delafossite PdCoO2 (R-3m) (-2% uniaxial strain along [0001]) was studied in r2SCAN meta-GGA, where its mean transverse strain ε_trans equals 0.624 %. RuAgF6 (R-3) (-1.2% uniaxial strain along [0001]) was studied in HSE06 hybrid DFT (remark: doubtful: the cell may not be fully relaxed), where its mean transverse strain ε_trans equals 1.036 %. 6H-ZnS (P63mc) (+3% uniaxial strain along [11-20]) was studied in HSE06 hybrid DFT, where its mean transverse strain ε_trans equals -0.866 %. Within r2SCAN meta-GGA, BaMgNi5P2 (P4/mmm) (-0.5% uniaxial strain along [110]) is found to have a mean transverse strain ε_trans of 0.242 %.